Simulation summary

product complex of the gas-phase ligand exchange Co(acac)2 + Si2H6 → CoH(acac) + CH3C(O)CHC(CH3)OSiH2SiH3, quartet; acac: acetylacetonate / PBE0-D3(BJ)//ωB97X-D3(BJ) (remark: not checked against measurements) / enthalpy at 298 K relative to the separated reactants: 78.5 kJ/mol
reactant complex for gas-phase oxidative addition of CH3OH to MoI4 to give MoH(CH3O)I4, S = 1 / r2SCAN-D4//ωB97X-D3(BJ) (remark: not checked against measurements) / enthalpy at 298 K relative to the separated reactants: -49.4 kJ/mol